formula; space group; case; method; remark; net spin magnetization integrated over the cell [μB]; max. atomic spin moment ms [μB]
Y4OsBr4; C2/c; Re substituting for Os, 1 in 4; r2SCAN; doubtful; 0.334; 0.019